| Compound | Space group | Case | experiment | Theory | Remark | Result |
|---|---|---|---|---|---|---|
| GaIn6P3As4 | R3m | Ge(In) (site 3 of 6), dopant: Ge, 16.7% | - | r2SCAN | - | a 4.222 angstrom; c-axis lattice parameter 70.59 angstrom; mean dopant-site bond length (CN = 4) 2.455 angstrom; lattice volume change on a per-atom basis -2.042 % |
| GaIn2Sb3 | P21 | - | - | r2SCAN | - | a 4.524 angstrom; length of lattice vector b 7.454 angstrom; c-axis lattice parameter 11.96 angstrom |
| PdAl2 | Fm-3m | Sb substituting for Pd, 1 in 16 | - | r2SCAN | - | a 5.938 angstrom; mean dopant-site bond length (CN = 8) 2.817 angstrom; lattice volume change on a per-atom basis 1.821 % |
| Mg3Pd12Al | P4/mmm | - | - | r2SCAN | - | a 3.930 angstrom; c-axis lattice parameter 15.56 angstrom |
| A-site-ordered perovskite Cu3Fe4SrO12 | - | Ag(Cu), site fraction 1/6 | - | r2SCAN | doubtful | a 7.319 angstrom; mean dopant-site bond length (CN = 4) 2.024 angstrom; lattice volume change on a per-atom basis 1.618 % |
| L12 Ru3Nb | - | W(Nb), site fraction 1/8 | - | r2SCAN | - | a 3.867 angstrom; mean dopant-site bond length (CN = 12) 2.701 angstrom; lattice volume change on a per-atom basis -0.360 % |
| Pd2YMg | P4/mmm | Sn(Mg), site fraction 1/8 | - | r2SCAN | - | a 3.395 angstrom; c-axis lattice parameter 6.541 angstrom; mean dopant-site bond length (CN = 8) 2.815 angstrom; lattice volume change on a per-atom basis 0.688 % |
| CuZr2S4 | I41/amd | - | - | r2SCAN | - | a 7.352 angstrom; c-axis lattice parameter 10.41 angstrom |
| Ba2Rh3IrSn4 | P-4m2 | - | - | r2SCAN | - | a 4.603 angstrom; c-axis lattice parameter 11.00 angstrom |
| ordered In0.75Al0.25P0.75As0.25 | R3m | Se(As) (next to 4 In), site fraction 1/6 | - | r2SCAN | - | a 4.138 angstrom; c-axis lattice parameter 81.40 angstrom; mean dopant-site bond length (CN = 4) 2.706 angstrom; lattice volume change on a per-atom basis 0.487 % |
| ZrSe2 (zirconium(IV) selenide) | P4/nmm | Sb(Se) (8-fold site), site fraction 1/16 | - | r2SCAN | - | a 4.269 angstrom; c-axis lattice parameter 7.226 angstrom; mean dopant-site bond length (CN = 8) 2.947 angstrom; lattice volume change on a per-atom basis 0.570 % |
| SnS2 | Fd-3m | - | SnS2 (P-3m1): density 4.6 g/cm³ (specific gravity relative to water) | r2SCAN | - | a 10.43 angstrom; ρ 4.280 g/cm^3; mean nearest-neighbour (NN) spacing 2.577 angstrom; mean separation ⟨d⟩ between sulfur and its 3 closest neighbors 2.577 angstrom |
| Bi4Pd3CaBa2 | P-4m2 | - | - | r2SCAN | - | a 4.864 angstrom; c-axis lattice parameter 12.15 angstrom |
| Sc3S4 | P-1 | Br(S) (5-fold site), site fraction 1/16 | - | r2SCAN | - | a 3.703 angstrom; length of lattice vector b 6.419 angstrom; c-axis lattice parameter 6.404 angstrom; mean dopant-site bond length (CN = 5) 2.823 angstrom; lattice volume change on a per-atom basis 1.148 % |
| GaPd2Mg | P4/mmm | - | - | r2SCAN | - | a 4.322 angstrom; c-axis lattice parameter 3.192 angstrom |
| CoFe4 | P-3m1 | Ni(Fe) (site 3 of 4), dopant: Ni, 12.5% | - | r2SCAN | - | a 2.510 angstrom; c-axis lattice parameter 21.43 angstrom; lattice volume change on a per-atom basis 18.43 % |